Computed values

compound; system; functional; remark; thermochemical threshold energy at 0 K [eV]
gas-phase dissociative electron attachment e⁻ + Ni(MeCp) → Ni + MeCp⁻; -; B2GP-PLYP-D3(BJ)//ωB97X-D3(BJ); not checked against measurements; 1.10
gas-phase dissociative ionization e⁻ + GeH2Ph → GeH2⁺ (as loosely held pieces) + Ph + 2 e⁻; -; B2GP-PLYP-D3(BJ)//ωB97X-D3(BJ); not checked against measurements; 11.49
gas-phase dissociative electron attachment e⁻ + GeCl3(dmp) → GeCl2(dmp)⁻ (rearranged) + Cl; dmp: 3-dimethylaminopropyl; ωB97M-V//ωB97X-D3(BJ); not checked against measurements; 1.18
gas-phase ion-pair formation e⁻ + Ru(allyl)I(CO) → RuI(CO)⁻ + allyl⁺ + e⁻; -; r2SCAN-D4//ωB97X-D3(BJ); not checked against measurements; 8.95
gas-phase dissociative electron attachment e⁻ + Zn(OH)(Me-amd) → Zn(OH)⁻ + Me-amd; Me-amd: N,N'-dimethylacetamidinato; PBE0-D3(BJ)//ωB97X-D3(BJ); not checked against measurements; 2.03
gas-phase dissociative ionization e⁻ + SiHEt2 → SiHEt + C2H5⁺ + 2 e⁻; -; B2GP-PLYP-D3(BJ)//ωB97X-D3(BJ); not checked against measurements; 10.70
gas-phase dissociative ionization e⁻ + GaH2(NEtMe) → GaH2 + NEtMe⁺ (rearranged) + 2 e⁻; -; CCSD(T)//ωB97X-D3(BJ); not checked against measurements; 8.76
reaction AuCl(PH3)(g) + e⁻ → AuCl⁻(g) + PH3(g); -; PBE0-D3(BJ)//ωB97X-D3(BJ); not checked against measurements; 0.33
the gas-phase dissociative ionization e⁻ + nPrCOOH → CH3CH2CHC(O)OH + H⁺ + 2 e⁻; parent molecule: butyric acid; PBE0-D3(BJ)//ωB97X-D3(BJ); -; 17.42
gas-phase dissociative electron attachment e⁻ + SiH2(NHtBu) → SiH2 + NHtBu⁻; -; ωB97M-V//ωB97X-D3(BJ); not checked against measurements; 2.38
gas-phase dissociative ionization e⁻ + ZrCpH → ZrH⁺ + Cp + 2 e⁻; -; PBE0-D3(BJ)//ωB97X-D3(BJ); not checked against measurements; 11.28
the gas-phase ion-pair formation e⁻ + GeMe3(NC4H8) → GeMe3⁻ + NC4H8⁺ (rearranged) + e⁻; ligand: pyrrolidino; ωB97M-V//ωB97X-D3(BJ); not checked against measurements; 7.19
gas-phase dissociative ionization e⁻ + MoO(OEt) → Mo(OEt)⁺ + O + 2 e⁻; -; PBE0-D3(BJ)//ωB97X-D3(BJ); not checked against measurements; 13.56
gas-phase dissociative ionization e⁻ + AuMe2(PMe3) → AuMe(PMe3)⁺ + CH3 + 2 e⁻; -; ωB97M-V//ωB97X-D3(BJ); not checked against measurements; 7.93
gas-phase dissociative ionization e⁻ + MoCl4(NMe2) → MoCl3(NMe2) + Cl⁺ + 2 e⁻; -; ωB97M-V//ωB97X-D3(BJ); not checked against measurements; 15.16
gas-phase dissociative ionization e⁻ + Zr(NH2)2(NMe2) → Zr(NH2)2 + NMe2⁺ + 2 e⁻; -; CCSD(T)//ωB97X-D3(BJ); "not checked against measurements; a ground state's spin is unsure; the ion is taken intact, though it has a lower isomer"; 13.06
the gas-phase dissociative electron attachment e⁻ + GaH(NEtMe) → Ga(NEtMe) + H⁻; -; r2SCAN-D4//ωB97X-D3(BJ); not checked against measurements; 0.77
gas-phase dissociative electron attachment e⁻ + TeH(OSiMe3) → TeH + OSiMe3⁻; -; B2GP-PLYP-D3(BJ)//ωB97X-D3(BJ); not checked against measurements; -0.26
dissociative electron attachment to gas-phase In(NH2) giving In⁻ + NH2; -; r2SCAN-D4//ωB97X-D3(BJ); "not checked against measurements; an atom's spin-orbit lowering may be too small"; 2.48
the gas-phase dissociative electron attachment e⁻ + Mo(C2Me2)(CO)4 → Mo(C2Me2)(CO)3⁻ + CO; C2Me2: 2-butyne; r2SCAN-D4//ωB97X-D3(BJ); not checked against measurements; -0.09
gas-phase O⁺ formation via e⁻ + ZnO → Zn + O⁺ + 2e⁻; -; B2GP-PLYP-D3(BJ)//ωB97X-D3(BJ); "not checked against measurements; the neutral has a lower form"; 14.71
gas-phase dissociative ionization e⁻ + MoCp2Me2 → MoCpMe2⁺ + Cp + 2 e⁻; -; PBE0-D3(BJ)//ωB97X-D3(BJ); "not checked against measurements; a ground state's spin is unsure"; 9.67
the gas-phase dissociative electron attachment e⁻ + C6H5F → C6H4F (SMILES Fc1[c]cccc1) + H⁻; parent molecule: fluorobenzene; PBE0-D3(BJ)//ωB97X-D3(BJ); not checked against measurements; 4.18
gas-phase dissociative electron attachment e⁻ + SiH2(OSiMe3) → SiH2⁻ + OSiMe3; -; PBE0-D3(BJ)//ωB97X-D3(BJ); not checked against measurements; 3.29
polar dissociation of an isolated WFCl3 molecule to WCl3⁺ and F⁻ by electron impact; -; r2SCAN-D4//ωB97X-D3(BJ); "not checked against measurements; a ground state's spin is unsure"; 10.03
gas-phase dissociative ionization e⁻ + Ru(acac)2(CO)2 → Ru(acac)(CO)2⁺ + acac + 2 e⁻; acac: acetylacetonato; r2SCAN-D4//ωB97X-D3(BJ); not checked against measurements; 10.80
gas-phase dissociative electron attachment e⁻ + Ir(hfac)(cod) → Ir(hfac)⁻ + cod; cod: 1,5-cyclooctadiene, hfac: hexafluoroacetylacetonato; PBE0-D3(BJ)//ωB97X-D3(BJ); not checked against measurements; 3.45
reaction CF3SO3H(g) + e⁻ → SO2(OH)⁻(g) + CF3(g); parent molecule: trifluoromethanesulfonic acid; r2SCAN-D4//ωB97X-D3(BJ); not checked against measurements; -0.37
e + TaOBr2 → O + TaBr2+ + 2e (dissociative ionization, gas phase); -; CCSD(T)//ωB97X-D3(BJ); not checked against measurements; 15.82
cleavage of the SeH–vinyl bond upon electron attachment to the isolated molecule to give SeH and the C2H3⁻ anion; -; B2GP-PLYP-D3(BJ)//ωB97X-D3(BJ); not checked against measurements; 2.47
gas-phase dissociative electron attachment e⁻ + AlH3(PMe3) → AlH3⁻ + PMe3; -; CCSD(T)//ωB97X-D3(BJ); not checked against measurements; 0.72
gas-phase dissociative electron attachment e⁻ + SnCl3(OtBu) → SnCl3 + OtBu⁻; -; B2GP-PLYP-D3(BJ)//ωB97X-D3(BJ); not checked against measurements; 1.45